bond scission of adsorbed CH3CHO that gives CH3CO* and H* on ruthenium (0001) | rev-vdW-DF2 (remark: not checked against measurements) | reaction energy with each species adsorbed separately: -0.56 eV
reaction CHCHC* → CHC* + CH* on Si/Ti-terminated C54-TiSi2(131) (axes a < b < c) | r2SCAN+rVV10//rev-vdW-DF2 (remark: not checked against measurements) | reaction energy with each species adsorbed separately: 0.08 eV
hydroxylated monoclinic-phase HfO2 (-111), OH site density 2.3 per nm² terminal plus 2.3 per nm² bridging, reaction O-H* + MoCl5 → O-MoCl4* + HCl (first ligand exchange), periodic surface cell, 1.31 nm² | HSE06-D3(BJ)//r2SCAN+rVV10 (remark: not checked against measurements) | reaction energy ΔE, separated reactants → separated products, at the most favorable site found: -2.78 eV
a-Si3N4 with 4.3 NH2/nm² and 4.3 NH/nm², reaction N-H* + SiH4 → N-SiH3* + H2, simulation cell cross-section 1.16 nm² | optB88-vdW//r2SCAN+rVV10 (remark: not checked against measurements; its edge-sharing tetrahedra may be unusually reactive; one patch of a glass that a learned potential made; the slab has a lower form) | ΔE, separated reactants → adsorbed products: -0.78 eV | energy of the separated products relative to the separated reactants: -0.67 eV | desorption energy E_des of the gas-phase product: 0.11 eV
reaction of adsorbed H2O with adsorbed Cl to form adsorbed HCl and adsorbed OH on the Si-terminated (112) surface of MoSi2 in the tetragonal structure | rev-vdW-DF2 (remark: not checked against measurements) | reaction energy with each species adsorbed separately: 0.33 eV
dissociation of adsorbed CH3CC into adsorbed CH2CC and H on the Al/Ir-terminated IrAl(110) surface | r2SCAN+rVV10//rev-vdW-DF2 (remark: not checked against measurements) | reaction energy with each species adsorbed separately: 0.01 eV
bond scission of adsorbed CH2C(O)CHNCH that gives CH2C(O)CHNC* and H* on copper (111) | optB88-vdW//rev-vdW-DF2 (remark: not checked against measurements) | reaction energy with each species adsorbed separately: 0.21 eV
the reaction Al(CH3CH(CH2)CH3)* + H* → Al* + CH3CH(CH3)CH3* on Al-terminated γ-TiAl(110) | rev-vdW-DF2 (remark: this method puts whole depositions too far uphill) | reaction energy with each species adsorbed separately: 0.87 eV
CF2C(O)CC(CF3)O_ads → CF3C(O)CC(CF)O_ads + F_ads on aluminum-terminated theta-phase CuAl2(001) | rev-vdW-DF2 (remark: not checked against measurements; the surface itself rearranges) | reaction energy with each species adsorbed separately: -1.71 eV
Rh(111) with 4.0 Br per nm² on its terrace, etch step *RhBr2 + *Br → RhBr3(g) (the Rh is an adatom, and takes Br from the terrace), 0.99 nm² cell | RPBE//r2SCAN+rVV10 (remark: not checked against measurements; its electronic state is in doubt; r2SCAN+rVV10's magnetism here may be an artefact; the open-shell product is less sure) | energy change of reaction through to fully separated products: 2.71 eV | negative of the adsorption energy of the gaseous product in its most stable adsorbed form found: 2.89 eV
reaction Al(CH3CH(CH2)CH3)(CH2CHCH2)* → Al(CH3CH(CH2)CH3)* + CH2CHCH2* on Al/Rh-terminated RhAl(110) | r2SCAN+rVV10//rev-vdW-DF2 (remark: this method puts whole depositions too far uphill) | reaction energy with each species adsorbed separately: -0.48 eV
CCC* + C* formation from the star isomer of C4* on the (110) surface of molybdenum, star-C4: three bare carbon atoms around a fourth | r2SCAN+rVV10//rev-vdW-DF2 (remark: not checked against measurements) | reaction energy with each species adsorbed separately: -1.75 eV